Relaxed structures from a DFT study of Al(CH3)2 adsorbed on Al/Sc-terminated Al3Sc(111) precovered with 5.2 I per nm²

They can include metastable forms and reference structures, such as a clean host or a free molecule. Learned potentials proposed many of the starting structures, and made any amorphous part.

A slab (Al49C2H6I6Sc16), relaxed in rev-vdW-DF2 with the first 32 atoms held:
79
Lattice="11.5808 0 0 -5.7904 10.0292 0 0 0 27.5" pbc="T T F"
Sc 0 0 6
Al 2.895 0 6
Sc 5.79 0 6
Al 8.686 0 6
Al -1.448 2.507 6
Al 1.448 2.507 6
Al 4.343 2.507 6
Al 7.238 2.507 6
Sc -2.895 5.015 6
Al 0 5.015 6
Sc 2.895 5.015 6
Al 5.79 5.015 6
Al -4.343 7.522 6
Al -1.448 7.522 6
Al 1.448 7.522 6
Al 4.343 7.522 6
Al 1.448 0.836 8.364
Al 4.343 0.836 8.364
Al 7.238 0.836 8.364
Al 10.133 0.836 8.364
Sc 0 3.343 8.364
Al 2.895 3.343 8.364
Sc 5.79 3.343 8.364
Al 8.686 3.343 8.364
Al -1.448 5.85 8.364
Al 1.448 5.85 8.364
Al 4.343 5.85 8.364
Al 7.238 5.85 8.364
Sc -2.895 8.358 8.364
Al 0 8.358 8.364
Sc 2.895 8.358 8.364
Al 5.79 8.358 8.364
Al -1.458 4.145 10.687
Al 7.236 4.147 10.676
Sc 5.784 6.643 10.744
Al -4.381 9.198 10.748
Al -1.424 9.194 10.68
Al 1.427 9.184 10.717
Sc 2.895 1.633 10.753
Sc 8.679 1.646 10.782
Al -0.002 1.68 10.752
Al 5.787 1.714 10.793
Al 1.461 4.17 10.771
Al 4.325 4.152 10.792
Al -2.904 6.728 10.766
Sc -0.017 6.662 10.796
Al 2.888 6.675 10.764
Al 4.346 9.19 10.778
Sc 8.663 4.992 13.002
Sc 5.768 0.004 13.132
Al 1.439 2.547 13.079
Al -1.43 2.594 13.105
Al -0.063 4.908 13.134
Al 5.828 4.883 13.08
Al -1.455 7.584 13.114
Al 1.483 7.61 13.083
Al 4.327 7.575 13.097
Al 7.177 7.569 13.067
Al -2.863 9.915 13.087
Sc 11.559 0.03 13.248
Al 4.319 2.482 13.219
Al 7.209 2.515 13.238
Al 2.812 9.981 13.191
Sc 2.881 5.025 13.279
I -2.897 6.545 15.44
I 1.803 0.609 15.501
I 4.689 6.017 15.491
I 9.741 0.204 15.629
I 1.004 5.421 15.597
Al 5.597 2.142 15.8
H 8.238 2.851 15.853
I -0.01 9.503 16.053
C 7.304 2.952 16.421
H 3.251 3.172 16.553
H 7.116 4.027 16.573
C 4.138 2.725 17.02
H 7.478 2.498 17.415
H 3.807 1.884 17.648
H 4.594 3.483 17.68

A slab (Al49C2H6I6Sc16), relaxed in rev-vdW-DF2 with the first 32 atoms held:
79
Lattice="11.5808 0 0 -5.7904 10.0292 0 0 0 27.5" pbc="T T F"
Sc 0 0 6
Al 2.895 0 6
Sc 5.79 0 6
Al 8.686 0 6
Al -1.448 2.507 6
Al 1.448 2.507 6
Al 4.343 2.507 6
Al 7.238 2.507 6
Sc -2.895 5.015 6
Al 0 5.015 6
Sc 2.895 5.015 6
Al 5.79 5.015 6
Al -4.343 7.522 6
Al -1.448 7.522 6
Al 1.448 7.522 6
Al 4.343 7.522 6
Al 1.448 0.836 8.364
Al 4.343 0.836 8.364
Al 7.238 0.836 8.364
Al 10.133 0.836 8.364
Sc 0 3.343 8.364
Al 2.895 3.343 8.364
Sc 5.79 3.343 8.364
Al 8.686 3.343 8.364
Al -1.448 5.85 8.364
Al 1.448 5.85 8.364
Al 4.343 5.85 8.364
Al 7.238 5.85 8.364
Sc -2.895 8.358 8.364
Al 0 8.358 8.364
Sc 2.895 8.358 8.364
Al 5.79 8.358 8.364
Sc 2.897 1.646 10.743
Al 5.791 1.661 10.742
Al -1.459 4.18 10.686
Al 1.48 4.179 10.725
Al 7.255 4.19 10.709
Sc 0.004 6.658 10.731
Al 2.885 6.684 10.73
Al -4.375 9.185 10.708
Al 4.344 9.188 10.718
Al 0.001 1.7 10.808
Sc 8.684 1.667 10.777
Al 4.351 4.183 10.806
Al -2.888 6.704 10.751
Sc 5.776 6.689 10.805
Al -1.434 9.181 10.772
Al 1.439 9.187 10.769
Al -2.94 9.921 13.039
Al 4.346 2.548 13.103
Al -1.466 2.578 13.127
Al 1.477 2.564 13.092
Al 7.169 2.6 13.06
Al -0.049 4.93 13.082
Sc -2.868 5.019 13.117
Al -1.443 7.517 13.123
Al 1.436 7.575 13.097
Al 4.22 7.566 13.093
Al 2.91 9.958 13.107
Sc 2.865 5.045 13.235
Al 5.857 5.006 13.206
Al -4.274 7.492 13.188
Sc 5.787 10.016 13.159
Sc 5.777 0.024 13.252
H 8.245 4.005 15.104
I 3.857 0.663 15.494
I -0.067 1.87 15.503
Al -1.717 6.352 15.495
I 7.614 0.603 15.563
I 4.629 4.579 15.638
I 5.92 8.193 15.561
C 8.704 4.745 15.796
I 1.082 5.747 15.757
H 7.869 5.138 16.401
H -2.245 4.119 16.452
C -1.761 7.44 17.139
H -2.728 7.956 17.244
H -0.959 8.189 17.189
H -1.648 6.757 17.998

A slab (Al49C2H6I6Sc16), relaxed in rev-vdW-DF2 with the first 32 atoms held:
79
Lattice="11.5808 0 0 -5.7904 10.0292 0 0 0 27.5" pbc="T T F"
Sc 0 0 6
Al 2.895 0 6
Sc 5.79 0 6
Al 8.686 0 6
Al -1.448 2.507 6
Al 1.448 2.507 6
Al 4.343 2.507 6
Al 7.238 2.507 6
Sc -2.895 5.015 6
Al 0 5.015 6
Sc 2.895 5.015 6
Al 5.79 5.015 6
Al -4.343 7.522 6
Al -1.448 7.522 6
Al 1.448 7.522 6
Al 4.343 7.522 6
Al 1.448 0.836 8.364
Al 4.343 0.836 8.364
Al 7.238 0.836 8.364
Al 10.133 0.836 8.364
Sc 0 3.343 8.364
Al 2.895 3.343 8.364
Sc 5.79 3.343 8.364
Al 8.686 3.343 8.364
Al -1.448 5.85 8.364
Al 1.448 5.85 8.364
Al 4.343 5.85 8.364
Al 7.238 5.85 8.364
Sc -2.895 8.358 8.364
Al 0 8.358 8.364
Sc 2.895 8.358 8.364
Al 5.79 8.358 8.364
Sc 8.702 1.639 10.731
Al 0.007 1.7 10.741
Al 5.801 1.699 10.742
Al 1.457 4.175 10.698
Al 4.336 4.169 10.695
Al -1.477 9.188 10.745
Al 1.414 9.197 10.692
Al 4.351 9.184 10.715
Sc 2.904 1.682 10.779
Al -1.472 4.194 10.766
Al 7.249 4.155 10.81
Al -2.899 6.697 10.79
Sc -0.002 6.674 10.808
Al 2.894 6.724 10.803
Sc 5.791 6.655 10.768
Al -4.325 9.187 10.752
Sc 5.772 0.018 13.113
Sc 11.555 0.028 13.065
Al 7.25 2.486 13.144
Al -1.462 2.565 13.128
Al 0.039 4.879 13.134
Al 5.74 4.889 13.115
Sc 2.895 4.981 13.096
Al 4.395 7.578 13.117
Al 2.834 9.935 13.091
Al 1.412 2.5 13.175
Al 4.409 2.514 13.161
Al -4.347 7.642 13.175
Al -1.498 7.634 13.186
Al 1.408 7.601 13.15
Al -2.928 10.018 13.226
Sc -2.909 5.038 13.287
I 10.201 0.83 15.53
I 2.915 6.725 15.466
I 6.792 5.507 15.584
I -1.058 5.789 15.559
I 2.724 2.851 15.961
H -3.579 8.991 16.01
I 5.976 0.096 16.078
C -3.391 9.223 17.07
Al 3.673 0.659 17.338
H -3.007 8.304 17.544
H -4.364 9.461 17.532
H 4.88 2.278 18.946
C 4.181 1.436 19.062
H 3.297 1.803 19.607
H 4.671 0.677 19.693

A slab (Al49C2H6I6Sc16), relaxed in rev-vdW-DF2 with the first 32 atoms held:
79
Lattice="11.5808 0 0 -5.7904 10.0292 0 0 0 27.5" pbc="T T F"
Sc 0 0 6
Al 2.895 0 6
Sc 5.79 0 6
Al 8.686 0 6
Al -1.448 2.507 6
Al 1.448 2.507 6
Al 4.343 2.507 6
Al 7.238 2.507 6
Sc -2.895 5.015 6
Al 0 5.015 6
Sc 2.895 5.015 6
Al 5.79 5.015 6
Al -4.343 7.522 6
Al -1.448 7.522 6
Al 1.448 7.522 6
Al 4.343 7.522 6
Al 1.448 0.836 8.364
Al 4.343 0.836 8.364
Al 7.238 0.836 8.364
Al 10.133 0.836 8.364
Sc 0 3.343 8.364
Al 2.895 3.343 8.364
Sc 5.79 3.343 8.364
Al 8.686 3.343 8.364
Al -1.448 5.85 8.364
Al 1.448 5.85 8.364
Al 4.343 5.85 8.364
Al 7.238 5.85 8.364
Sc -2.895 8.358 8.364
Al 0 8.358 8.364
Sc 2.895 8.358 8.364
Al 5.79 8.358 8.364
Sc 8.702 1.639 10.731
Al 0.006 1.699 10.741
Al 5.801 1.698 10.742
Al 1.457 4.175 10.698
Al 4.335 4.168 10.695
Al -1.478 9.188 10.745
Al 1.413 9.197 10.693
Al 4.35 9.183 10.716
Sc 2.902 1.681 10.78
Al -1.472 4.194 10.766
Al 7.248 4.154 10.81
Al -2.9 6.697 10.79
Sc -0.003 6.674 10.807
Al 2.893 6.723 10.803
Sc 5.79 6.654 10.769
Al -4.326 9.186 10.751
Sc 5.769 0.018 13.114
Sc 11.554 0.027 13.065
Al 7.249 2.484 13.144
Al -1.462 2.564 13.127
Al 0.039 4.88 13.133
Al 5.739 4.888 13.115
Sc 2.894 4.981 13.098
Al 4.393 7.577 13.117
Al 2.832 9.936 13.094
Al 1.411 2.499 13.179
Al 4.408 2.515 13.156
Al -4.348 7.641 13.173
Al -1.498 7.633 13.185
Al 1.407 7.602 13.151
Al -2.931 10.015 13.224
Sc 8.671 5.037 13.288
I 10.19 0.82 15.529
I 2.917 6.726 15.467
I 6.79 5.497 15.584
I -1.059 5.788 15.56
I 2.691 2.851 15.959
H -3.604 8.978 15.994
I 5.951 0.105 16.084
C -3.424 9.217 17.055
Al 3.637 0.653 17.33
H -3.046 8.3 17.538
H -4.401 9.46 17.506
H 4.819 2.271 18.962
C 4.125 1.424 19.063
H 3.232 1.78 19.601
H 4.613 0.664 19.694

A slab (Al48I6Sc16), relaxed in rev-vdW-DF2 with the first 32 atoms held:
70
Lattice="11.5808 0 0 -5.7904 10.0292 0 0 0 27.5" pbc="T T F"
Sc 0 0 6
Al 2.895 0 6
Sc 5.79 0 6
Al 8.686 0 6
Al -1.448 2.507 6
Al 1.448 2.507 6
Al 4.343 2.507 6
Al 7.238 2.507 6
Sc -2.895 5.015 6
Al 0 5.015 6
Sc 2.895 5.015 6
Al 5.79 5.015 6
Al -4.343 7.522 6
Al -1.448 7.522 6
Al 1.448 7.522 6
Al 4.343 7.522 6
Al 1.448 0.836 8.364
Al 4.343 0.836 8.364
Al 7.238 0.836 8.364
Al 10.133 0.836 8.364
Sc 0 3.343 8.364
Al 2.895 3.343 8.364
Sc 5.79 3.343 8.364
Al 8.686 3.343 8.364
Al -1.448 5.85 8.364
Al 1.448 5.85 8.364
Al 4.343 5.85 8.364
Al 7.238 5.85 8.364
Sc -2.895 8.358 8.364
Al 0 8.358 8.364
Sc 2.895 8.358 8.364
Al 5.79 8.358 8.364
Al 5.804 1.662 10.716
Al -1.439 4.182 10.683
Al 1.459 4.2 10.723
Al 7.214 4.178 10.697
Al -2.887 6.701 10.668
Sc 5.805 6.706 10.749
Al -4.359 9.213 10.714
Al 1.439 9.21 10.727
Al 4.35 9.2 10.725
Al -0.008 1.698 10.816
Sc 2.902 1.683 10.805
Sc 8.682 1.676 10.801
Al 4.356 4.19 10.806
Sc 0.005 6.695 10.783
Al 2.897 6.674 10.75
Al -1.465 9.185 10.815
Sc -2.902 5.032 12.946
Al 4.451 2.538 13.114
Al 1.372 2.571 13.093
Al 5.851 5.025 13.131
Al -4.252 7.505 13.13
Al 4.284 7.506 13.111
Al 1.493 7.585 13.111
Al 2.911 9.94 13.106
Al -2.954 9.986 13.11
Sc 5.801 0.013 13.175
Al -1.505 2.61 13.193
Al 7.217 2.628 13.189
Al -0.082 4.959 13.156
Sc 2.882 5.01 13.242
Al -1.508 7.456 13.168
Sc 5.774 10.011 13.182
I 7.49 0.955 15.54
I 5.748 8.021 15.537
I -1.684 9.283 15.542
I -0.064 1.81 15.556
I 3.841 3.427 15.617
I 1.281 6.209 15.559
